First-principles data

PBE0-D3(BJ) run on gaseous [CH3][N]1[SiH]2[N]([CH3])[C]12[CH3] finished: C-C distance = 1.48 Å